Simulation summary

[PET-OMat-S (machine-learned potential)] CuHg2AlTe4 (Pmn21, orthorhombic): Hill shear modulus = 16.60 GPa, VRH Young's modulus = 43.79 GPa, Poisson's ratio (Voigt–Reuss–Hill average) = 0.319
[hybrid DFT (HSE06)] YSc4Pd5 (P4/mmm, tetragonal), (101)-oriented surface, thickness t = 6.5 Å: calculated E_gap = 0.00 eV
[DFT-PBEsol] Ta5Cr (Cmmm, orthorhombic): mean density of states in a window of roughly ±0.4 eV centred on E_F = 1.185 states/eV per atom
[DFT-PBEsol] CsMnAs (P4/nmm), neutral Mn-on-As antisite, 24-atom cell (remark: doubtful: this method may have relaxed the cell to another structure than the given one): mean density of states in a window of roughly ±0.4 eV centred on E_F = 0.609 states/eV per atom
[DFT (LDA)] MgZn5STe2Se3 (Pm) (remark: doubtful: it includes the strain energy of another functional's geometry): E_form = -0.58 eV/atom
[r²SCAN+rVV10] Ni2Sn (P63/mmc, hexagonal), Fe-for-Ni substitution (11-fold site), 1 out of 24: mean density of states in a window of roughly ±0.4 eV centred on E_F = 0.595 states/eV per atom, spin polarisation in the vicinity of the Fermi level = -5.50 %, total spin magnetic moment of the cell = 2.535 Bohr magnetons, largest atomic spin magnetic moment = 2.450 Bohr magnetons
[hybrid DFT (HSE06)] Rb3FeO3 (C2/m, monoclinic), Cd-for-Fe substitution, 1 out of 4: substitutional energy = 3.44 eV
[DFT (r2SCAN)] NaLi2LaP2 (P-3m1, trigonal), (11-20)-oriented surface, thickness t = 10.7 Å: electron affinity χ = 2.57 eV
[hybrid DFT (HSE06)] Cd5Zn2Se7 (R3m, rhombohedral), Te-for-Se substitution (site 3 of 7), 1 out of 21: substitutional energy = 0.31 eV
[DFT-PBEsol] CaPb2Br6, neutral Pb-on-Br antisite (next to 3 Pb) in a sheet, 27-atom cell (remark: doubtful): electron affinity χ = 4.56 eV
[hybrid DFT (HSE06)] MoRhPt (I4mm, tetragonal), (110)-oriented surface, thickness t = 5.8 Å: work function Φ = 4.92 eV
[hybrid DFT (HSE06)] Y3Au2Ga (P4/mmm, tetragonal), (110)-oriented surface, thickness t = 5.0 Å: work function Φ = 3.35 eV